Calculated properties

According to r2SCAN, Pb4Ni2W2O13 in Imm2 has a calculated k-mesh bandgap (can be wider than the actual bandgap, values under 0.1 eV given as 0) of 0.00 eV.
According to PBEsol, the zirconium titanium carbide ZrTiC2 in R-3m has an enthalpy of formation of -0.9 eV atom⁻¹.
At the PBE0 level, the hafnium zirconium oxide HfZrO4 in P-4m2 ((110) in-plane biaxial strain of +1%, no out-of-plane cell relaxation) shows a calculated minimum direct band gap of 6.684 eV.
At the PBE level, the titanium tin oxide TiSnO4 in P-4m2 shows a theoretical density of 5.796 g/cm³, a mean nearest-neighbour distance of 1.973 Å, a lattice constant a of 3.487 Å, a unit cell dimension c of 5.433 Å and an average nearest-neighbor distance at the 4-coordinate Ti site of 1.936 Å.
According to PET-OMAD-S (machine-learned potential), C3Si5 in P3m1 has an enthalpy of formation of 0.4 eV atom⁻¹.
At the MACE-MPA-0 (machine-learned potential) level, Ba2CeTiO6 in P4/mmm shows an enthalpy of formation of -3.2 eV atom⁻¹.
According to PBEsol, HgCdSTe in P4/mmm (at 1.5 GPa) has a density of states within about 0.2 eV of the Fermi energy of 0.302 states/eV per atom and a mean Fermi velocity ⟨vF⟩ of 7.370 10⁵ m/s.
According to AM05, the yttrium scandium indium nitride YScInN3 in P3m1 (strained +2.4% in shear between [11-20] and [0001]) (remark: doubtful) has an electron effective mass of 0.48 mₑ.
According to PET-OMAD-S (machine-learned potential), InBSb2 in R3m has a C44 of 25.35 GPa.
At the HSE06 level, Bi3SbSeTe5 in Cm shows a calculated minimum direct band gap of 0.414 eV.
According to SevenNet-0 (machine-learned potential), Si2GeSn in P3m1 (under biaxial strain of -2% in the (0001) plane) has a cell volume per atom of 24 Å³ per atom.
According to PBE, 2H-CuScO2 has a static dielectric constant ε0 of 14.
At the LDA level, the cesium potassium magnesium selenide CsKMgSe2 in P-4m2 (at 4.5 GPa) (remark: doubtful) shows a hole effective mass (harmonic mean over directions) of 1.056 mₑ.
At the PBE0 level, the indium aluminum nitride InAlN2 in P3m1 shows a calculated minimum direct band gap of 2.770 eV. Measurements on Al0.5In0.5N (alloy, wurtzite, P63mc) find an optical gap of 2.56 eV (film, sputtered on sapphire, degenerate n-type 10^20-10^21 cm-3, Burstein-Moss shifted).
At the MS2 level, a nanosheet of gallium telluride GaTe shows a hole effective mass (harmonic mean over directions) of 2.299 mₑ.
At the r2SCAN+D3(BJ) level, ReZrS2Te2 in P-6m2 shows a lattice constant a of 3.413 Å, a unit cell dimension c of 13.61 Å, a theoretical density of 7.216 g/cm³, a mean nearest-neighbour distance of 2.663 Å, a min. S–1NN distance of 2.418 Å and a maximum first-shell S–neighbour separation r_max of 2.418 Å.